DFT (PBEsol) run on (001)-oriented alpha-Cr surface, 9.9-Å-thick slab (remark: doubtful) finished: density of states N(E) averaged over approximately EF ± 0.2 eV = 1.241 states/eV per atom
DFT (PBEsol) run on In2GaAl2As5 [R3m], (11-20) surface, 4.1 Å film finished: EA = 3.72 eV
r2SCAN meta-GGA run on Sr3Fe2O5 [Immm], (010) surface, 7.6 Å film finished: density of states N(E) averaged over approximately EF ± 0.2 eV = 0.215 states/eV per atom, degree of spin polarisation around EF = -99.04 %, largest local spin magnetic moment μ_spin = 3.052 μ_B
DFT (PBE) run on (110)-oriented cubic BaCl2 surface, 12.9-Å-thick slab finished: nearest-neighbor distance averaged over all atoms = 3.131 angstrom, slab thickness d between the centres of the outermost atoms = 10.53 angstrom, minimum interatomic distance = 3.053 angstrom
PBE+D3(BJ) run on WMoS2Se2 [Pm], sheet, 1 layer (remark: doubtful) finished: electron effective mass = 0.49 m0
PW91 run on LaAlO3 [I4/mcm], (100) surface, 5.4 Å film finished: ionization potential = 5.64 eV
PET-OMAD-S (machine-learned potential) run on WCTe [Cmc21], sheet, 1 layer (remark: doubtful: it includes the strain energy of another functional's geometry) finished: formation enthalpy = 0.44 eV per atom
AM05 run on RbSrAu10 [P6/mmm] (remark: doubtful) finished: density of states N(E) averaged over approximately EF ± 0.4 eV = 0.327 states/eV per atom